DFT results

asymmetric 35.4° grain boundary (1 -4 1)/(-11 -4 5) (Σ27) in fluorite AuAl2 | DFT (r2SCAN) | Vxs/A: 0.17 angstrom | nearest-neighbour Al–Al spacing (minimum): 2.57 angstrom | nearest-neighbour Al–Au spacing (minimum): 2.45 angstrom | nearest-neighbour Au–Au spacing (minimum): 2.77 angstrom
180° domain wall of (010) orientation in HfO2 in its polar orthorhombic Pca2_1 structure, with the tetragonal pattern reversed and the polar layers in register, which is locally Pbca, strained across the polar axis by 0% along a and +3% along b | r2SCAN+rVV10 | mean bond length dav of Hf away from the domain wall: 2.157 angstrom | d_mean(Hf) at the domain wall: 2.155 angstrom | mean bond length of Hf at the moving wall's transition state: 2.196 angstrom
La-doped wurtzite AlN with La on 8.33% of cation sites, (0001) film at +1% biaxial strain, one quasi-random Al44La4N48 cell, lowest unconstrained path found for polarization reversal in 48 formula units | DFT (LDA) (remark: not checked against measurements) | switching barrier Eb: 61.9 meV per formula unit
α-cristobalite SiO2(101) with 4.9 single silanols per nm², band of the antisymmetric N-C stretch of CH3 bonded to N (mixed with the skeletal bend at Si bonded to C, two N and O; the higher in wavenumber of 2 such; one mode per cell) at the reacting site after the step O-H* + SiMe2(NMe2)2 → O-SiMe(NMe2)2* + CH4, 1.6 nm² cell | r2SCAN+rVV10 (remark: not checked against measurements; the product may have lower forms) | infrared intensity per cell for polarization perpendicular to the surface: 12 km/mol
the reaction Mo(CH3C(CH2)(CH3)N)((CH3)3CN)Cl2* → Mo((CH3)3CN)Cl2* + CH3C(CH2)(CH3)N* on Mo(110) | optB88-vdW//rev-vdW-DF2 (remark: the same calculation in rev-vdW-DF2 missed its lab check; the barrier may be far too high, as the path may not begin at the reactant's lowest pose; further bonds break past the saddle) | forward activation barrier from the adsorbed reactant: 0.61 eV
Cl occupying the oxygen site in amorphous 5:1:3 In-Ga-Zn oxide, at an O site originally bonded to Ga at 1.88 Å, In at 2.16 Å, In at 2.18 Å, In at 2.23 Å | HSE06 (relaxed in HSE06) (remark: a learned potential made the glass; not checked against measurements; one site in one model) | transition level (+/-) below Ec: -0.88 eV
glassy InGaZnO4, O atom (bonded to 3 In, 1 Ga and 1 Zn; to 3 In and 1 Ga without the defect; 3.95 Å from the defect) at interstitial H (charge -1; as H on metal; nearest metals In at 1.9 Å, In at 2.0 Å, Zn at 3.3 Å, Zn at 3.3 Å and Ga at 3.3 Å) | DFT (r2SCAN) (remark: such values missed their lab check; a learned potential made the glass; usually not the lowest form at this charge) | ¹⁷O NMR quadrupolar coupling parameter C_Q: -3.27 MHz | asymmetry parameter of the nuclear quadrupole interaction: 0.14
Hacac adsorbed on Al/Sc-terminated Al3Sc(111), Hacac: acetylacetone (enol) | detailed balance with unit sticking on r2SCAN+rVV10//rev-vdW-DF2 (remark: the same calculation in rev-vdW-DF2 missed its lab check on binding energies) | common logarithm of the desorption rate coefficient k_des in s⁻¹ at 200 °C: 0.0 | common logarithm of the desorption rate coefficient k_des in s⁻¹ at 300 °C: 3.2 | common logarithm of the desorption rate coefficient k_des in s⁻¹ at 400 °C: 5.4
initially bare NiAl(110), after adsorbing 8.7 O per nm², removal of one surface atom as AlO(g), 0.92 nm² cell | RPBE//r2SCAN+rVV10 (remark: not checked against measurements; a rebuilt layer, which a real surface needn't reach; an upper bound; r2SCAN+rVV10's magnetism here may be an artefact) | removal energy at the easiest site found, with any ligands taken from the surface: 6.10 eV
clean Ru(0001), surface Ru atom (bonded to 9 Ru, and to Cl of the adsorbate; level with the adsorbate-free surface's top heavy atom; one of 4 alike) beside intact adsorbed NbCl5, coverage 0.99 per nm² | r2SCAN ΔSCF on r2SCAN+rVV10 geometries (remark: its lab check passed, but had no case like this) | BE(Ru 3d5/2) relative to the Fermi edge with single-line experimental calibration: 279.65 eV | ΔEB(Ru 3d5/2) relative to the substrate line: -0.35 eV | initial-state component of the Ru 3d5/2 binding energy shift with respect to the substrate line: -0.30 eV | screening component of the substrate-referenced ruthenium 3d5/2 binding-energy shift: -0.05 eV
gas-phase reaction MoF4 → MoF3 + F | PBE0-D3(BJ) | ΔH_298K of reaction: 430.4 kJ/mol | ΔS_reaction (T = 298 K, P = 1 bar): 128 J/(mol K)
SiH3F adsorbed on C49 TiSi2(021) with Si termination (a < c < b setting) | detailed balance with unit sticking on rev-vdW-DF2 (remark: this method missed its lab check on binding energies) | common logarithm of the desorption rate coefficient k_des in s⁻¹ at 200 °C: 12.3 | common logarithm of the desorption rate coefficient k_des in s⁻¹ at 300 °C: 12.8 | common logarithm of the desorption rate coefficient k_des in s⁻¹ at 400 °C: 13.1
otherwise H-covered Si(110), reaction Ge2H6(g) → GeH3* + GeH3* (dissociative adsorption; GeH3 goes to the Si atom and GeH3 to the Ge atom) at two bonded surface atoms (bare Si and bare Ge), 1.25 nm² cell | r2SCAN+rVV10 (remark: not checked against measurements) | pre-reaction adsorption energy, negative when bound: -0.53 eV | reaction energy ΔE, separated reactants → product, at the most favorable site found: -2.27 eV
wurtzite AlN [P6_3mc], Al-site Ca, in its lowest form at each charge | DFT (r2SCAN) (remark: not checked against measurements) | relaxation volume for q = +1, EF at the VBM: 12.4 Å^3 | ΔV_rel (q = +1, EF = EC): 19.1 Å^3 | ∂E^f/∂ε_biax, (001) plane, tensile ε > 0, q = +1, EF = VBM: -172 meV/% | formation energy change per unit tensile strain under [100] uniaxial stress, q = +1, EF at the valence band maximum: -62 meV/%
Al2O3/Al0.25Ga0.75N(0001) interface, mean line of the regular O atoms inside the amorphous Al2O3 in a stack | PBEsol on HSE06 geometries (remark: one small model of the interface; the glass has partly ordered) | RMS deviation of per-atom initial-state O 1s shifts from their mean: 0.44 eV
diamond cubic Si [Fd-3m], defect pair of substitutional Pt and interstitial Na, net spin 0 μB at charge +1 and 1 μB at charge 0 | hybrid DFT (HSE06) (remark: the spin is unsure; such energies were too low in their lab check) | vertical optical emission energy, conduction band to defect, charge +1 before capture: 0.47 eV | vertical photoionisation energy for electron release from charge state 0: 0.77 eV | classical (Franck-Condon) emission energy for radiative hole capture at charge 0: 0.37 eV | vertical photoionization energy for hole emission from charge state +1: 0.67 eV
rock-salt TiN | DFT-PBEsol | lattice parameter a: 4.204 angstrom [observed: a = 4.23 Å]
CH3CNC(CH2)CH2 adsorbed on the Al-terminated θ-CuAl2(001) surface | r2SCAN+rVV10//rev-vdW-DF2 (remark: the same calculation in rev-vdW-DF2 missed its lab check) | formation energy (gas-phase references: CH4, NH3, H2): 4.97 eV
clean Ta(110), O atom (in C8H10O2Ru; bonded to C, and to 3 Ta of the surface; one of 2 alike) of the adsorbed product of the step Ru(dmbd)(CO)3 → Ru(dmbd)(CO)2* + CO* (dmbd = 2,3-dimethylbutadiene), coverage 0.81 per nm² | r2SCAN ΔSCF on r2SCAN+rVV10 geometries (remark: its lab check passed, but had no case like this; the product may have lower forms) | BE(O 1s) relative to the Fermi edge with single-line experimental calibration: 532.14 eV
Ir(MeCp)(cod) adsorbed on Ir(111) precovered with 1.2 (MeCp) per nm², 1.61 nm² cell, cod: 1,5-cyclooctadiene | rev-vdW-DF2 (remark: this method missed its lab check on clean surfaces) | adsorption energy ΔE_ads (exothermic negative): -1.14 eV
clean Cu(111), reaction HBpin → C6H12BO2* + H* (by C-H scission; HBpin = pinacolborane), 0.88 nm² cell | r2SCAN+rVV10 (remark: not checked against measurements) | reaction energy with the products still adsorbed, referenced to the separated reactants: -0.07 eV
O vacancy near the interface of Hf0.5Zr0.5O2/SiO2 on the (001) surface of Si, 2.8 Å into the amorphous Hf0.5Zr0.5O2 from interface 3, the second interface of SiO2 with Hf0.5Zr0.5O2, at a site bonded to 1 Hf + 3 Zr | TASK (remark: one site in one model; the defect moves or rebonds away from this site; a lower structure may be missing; the same calculation in HSE06 missed its lab check) | E(+2/0) − EV, with EV of Si: 0.47 eV
rutile GeO2, Cl_i diffusion, path: the lowest for long-range travel along one line, charge +1 | hybrid DFT (HSE06) (remark: not checked against measurements) | migration energy: 0.86 eV
Heusler LiAg2In [Fm-3m] | DFT (r2SCAN) (remark: not checked against measurements) | open-sheet share of the Fermi surface area: 86 % | closed hole pockets, proportion of FS area: 14 %